| Formula | Space group | System | Functional | Result |
|---|---|---|---|---|
| barium triselenide | Cmcm | (001)-oriented surface, 14.6 Å thick | r2SCAN+D4 | surface energy 0.30 J/m² |
| Ru4Rh5 | I4/mmm | - | PBEsol | volume 13.4 Å³ per atom |
| MgSc4AgZn2 | R-3m | (11-20)-oriented surface, 11.9 Å thick | r²SCAN | mean distance to the nearest neighbour 2.857 Å; distance between the film's outermost nuclei 10.32 Å; shortest distance between two atoms 2.760 Å |
| YbIn3 | Pm-3m | (111) surface, 10.5 Å film | HISS | calculated band gap 0.00 eV |